{"compound": "Zr4B2TeSe", "space_group": "P-6m2", "method": "HISS", "average DOS within approximately ±0.2 eV of the Fermi level [states/eV per atom]": 0.366}
{"compound": "AlAu5", "space_group": "No. 65", "method": "hybrid DFT (HSE06)", "lowest zone-center optical phonon frequency (negative if imaginary) [1/cm]": 51.48}